First-principles data

Formula	Symmetry	System	Method	Remark	Result	measured
orthorhombic GaB₂As₃	Imm2	biaxial ε_∥ = +1%, (001) plane	GW (G0W0 from PBEsol)	-	computed bandgap energy 1.07 eV	-
rhombohedral ordered CsCl₀.₅Br₀.₅	R3̄m	-	DFT-PBE	-	formation energy from the elements -1.98 eV atom⁻¹	-
LiAgTaNbO6	R3	-	DFT-PBEsol	doubtful	directionally averaged hole effective mass (harmonic mean) 1.946 m_e	-
AgIn	P-6m2	+2.25% uniaxial strain along [11-20]	PET-MAD-S 1.6 (machine-learned potential)	without LO-TO splitting	highest Γ-point phonon frequency 144 cm⁻¹	-
cubic silver	Fm3̄m	-	DFT-PBE	-	C44 41.00 GPa	C44 43.7 GPa (single crystal)
hexagonal ScVPSb	P6₃mc	+1.12% [0001]/[112̄0] shear strain	DFT-PBE	-	strain energy E_s 0.683 meV/atom; shearing stress (τ) 1.042 GPa	-
monoclinic GeSi₂N₄	Cc	-0.8% [010] uniaxial strain	HSE06@PBE	-	computed bandgap energy 4.79 eV	-
cubic Tl₃BiCl₆	Fm3̄m	-	DFT-PBEsol	-	computed bandgap energy 1.36 eV	-